[r2SCAN+rVV10] SF6 on unpassivated In0.5Ga0.5As(110), coverage 0.69 × 10¹⁴ cm⁻², molecular state (remark: the alloy is an ordered stand-in; at best metastable, as a reacted form is lower in r2SCAN+rVV10): smallest interatomic distance between non-bonded adsorbate F and surface In atoms = 2.83 Å, largest S-F bond length change, adsorbed minus free molecule = 0.024 Å